First-principles data

ZrAuGa2 (P4/mmm) by PET-OMAD-S (machine-learned potential) (remark: without LO-TO splitting) => ω_max(Γ) 222 1/cm